DFT results

## BaZnGa [P-6m2]
HISS results
bulk modulus B: 34 GPa

## magnesium gallium sulfide [P-42m]
PBEsol results
remark: doubtful
orientationally averaged effective hole mass (harmonic average): 1.027 m0

## ordered Sr0.5Ca0.5RuP [Imma]
HSE06 results
density of states within about 0.4 eV of the Fermi energy: 0.394 states/eV per atom

## MnBaSO [P21/m], -1% isotropic strain within the (010) plane
PBEsol+DMFT results
largest long-lived d-shell local moment in the paramagnetic state: 4.733 μ_B
maximum equal-time d-shell moment: 4.761 μ_B